{"formula": "monoclinic HfO2", "sg": "P2_1/c", "case": "F_i–H_i, charge -1, spin 1/2, about C1 symmetry, nucleus: Hf with 7 O at 2.07 to 2.25 Å, 3.19 Å from the atom with the most spin", "xc": "hybrid DFT (HSE06)", "remark": "hardly checked against measurements for such a metal; this charge is never the stable one; the orbital term is left out, and may be large; the isotropic part lacks core polarization", "isotropic hyperfine coupling constant of ¹⁷⁷Hf [MHz]": -19.2, "¹⁷⁷Hf dipolar HFC A_dip (A∥ = A_iso + 2A_dip) [MHz]": 5.62}
{"formula": "the second intermediate in the aqueous oxidation of the Ge-Ge bond of GeF3-GeH3 (a cluster model of germanium) by H2O2", "case": "3 further explicit waters, etchant at 1 mol/L, multistep oxidation; at this point: with the bond broken and nothing in its place", "xc": "B3LYP-D4/C-PCM", "Ge–Ge distance to the leaving group [angstrom]": 5.210}